DFT results

| compound | case | functional | remark | result |
|---|---|---|---|---|
| Si–Sc pair (neutral atoms, isolated) | lowest-energy electronic state found | scalar-relativistic r2SCAN | - | highest occupied molecular orbital energy at a separation of 1 Å -2.87 eV; highest occupied molecular orbital energy at a separation of 1.1 Å -2.24 eV; highest occupied molecular orbital energy at a separation of 1.2 Å -3.21 eV; highest occupied molecular orbital energy at a separation of 1.3 Å -3.33 eV; highest occupied molecular orbital energy at a separation of 1.4 Å -3.44 eV; highest occupied molecular orbital energy at a separation of 1.5 Å -3.57 eV |
| amorphous phase of In-Ga-Zn-O with 1:3:6 cation stoichiometry | O atom (bonded to 2 In, 1 Ga and 1 Zn; 2.68 Å from the defect) at an O vacancy (charge +2; the missing O was bonded to 2 In, 1 Ga and 1 Zn; nearest metals In at 2.0 Å, Zn at 2.2 Å, Ga at 2.3 Å, In at 2.7 Å and Zn at 3.3 Å) | HSE06 on r2SCAN geometries | such values missed their lab check; a learned potential made the glass; includes a lasting rearrangement of the glass | ¹⁷O quadrupolar coupling constant C_Q -2.97 MHz |
| an extra W atom in amorphous Cu50Ta50 | relaxed from the largest voids, mean over sites | DFT (r2SCAN) | not checked against measurements; a learned potential made the glass | solution energy relative to bulk W 1.26 eV; transition-state solution energy for the easiest hop, relative to bulk tungsten 2.60 eV |
| the gas-phase reaction Si(nPr)(OMe)3 + NH3 → Si(NH2)(OMe)3 + C3H8 | - | ωB97M-V//PBE0-D3(BJ) | - | enthalpy of reaction at 298 K -65.6 kJ/mol; Gibbs free energy change of the reaction at 298 K and 1 bar -71 kJ/mol; Gibbs free energy change of the reaction at 500 K and 1 bar -77 kJ/mol; Gibbs free energy change of the reaction at 700 K and 1 bar -84 kJ/mol |
| the gas-phase dissociation Os(OH)4 → Os(OH)3 + OH | - | PBE0-D3(BJ)//ωB97X-D3(BJ) | not checked against measurements; a ground state's spin is unsure | dissociation energy at 0 K 3.08 eV |
| elementary step SiI₂* → SiI* + I* on the Si-terminated (011) surface of MnP-type RhSi (axes b < a < c) | - | r2SCAN+rVV10//rev-vdW-DF2 | not checked against measurements | ΔrE for separately adsorbed species 0.05 eV |
| Al₀.₇₅Sc₀.₂₅N, layered hexagonal, buckling suppressed by constraint, Ga dopant on 16.7% of cation sites | pinned to the wurtzite polymorph's (0001) surface mesh, biaxial in-plane strain of -2%, cation disorder from a single Al₂₈Sc₁₂Ga₈N₄₈ SQS | DFT (LDA) | not checked against measurements | energy relative to the wz film 452.7 meV per formula unit |
| the aqueous cleavage of the Mo-O bond of MoO2(OH)-OMoO2OH (a cluster model of MoO3) by HF2⁻ | 3 further explicit waters, etchant at 1 mol/L, a path on which the metal first binds the new group | PBE0-D3(BJ)/SMD//B3LYP-D4 | this method missed its lab check; the change with temperature is unreliable; rough, as its top isn't a saddle; the metal has fewer neighbors than in many solids, so may react far more easily than its film; the metal may hold too few waters; ωB97M-V's barriers on metals are below measured ones; forms with a further bridge, which can be much lower, were left out | log10 of the Eyring rate constant per bond (s⁻¹) at 80 °C and 1 M etchant 8.5 |